Computed values

Zn3BeTe4 (I-42m) | r2SCAN+rVV10 | modulus of rigidity (G) 29 GPa | modulus of elasticity in tension 73 GPa